Task: estimate the HSE06 result for the N-N pair (N$_{O}$–N$_{O}$) in rutile GeO$_{2}$ (P4$_{2}$/mnm, No. 136) (charge 0, spin 1, about C2h symmetry, nucleus: Ge with 5 O at 1.88 to 1.89 Å and 1 N at 1.94 Å, 1.94 Å from the atom with the most spin, mean of 2 alike) (remark: the isotropic part lacks core polarization).
Answer: germanium-73 hyperfine tensor eigenvalue closest to zero 7.22 MHz, ⁷³Ge hyperfine principal value A$_{2}$ (ordered by magnitude) 7.32 MHz and principal component of A(⁷³Ge) with the largest absolute value 7.94 MHz

Q: What does HSE06 give for a substitutional Mn dopant in diamond-cubic Ge (Fd-3m, No. 227) (at the measured lattice, charge -2, spin 5/2, about Td symmetry, nucleus: Ge with 4 Ge at 2.43 to 2.46 Å, 3.99 Å from the atom with the most spin, mean of 12 alike) (remark: the isotropic part lacks core polarization)?
A: The germanium-73 hyperfine tensor eigenvalue closest to zero is -2.66 MHz, the ⁷³Ge hyperfine principal value A$_{2}$ (ordered by magnitude) is -2.66 MHz and the principal component of A(⁷³Ge) with the largest absolute value is -3.00 MHz.